First-principles data

| compound | space group | theory | result |
|---|---|---|---|
| U2CN | I41/amd | DFT (PBE) | volumetric mass density 14.07 g cm⁻³; energy relative to the most stable decomposition products -3 meV atom⁻¹; atomisation energy per atom 7.14 eV/atom; density of states at the Fermi energy 2.10 per eV per atom |
| CdGe2O5 | P-1 | hybrid DFT (HSE06) | calculated VBM–CBM gap 3.60 eV |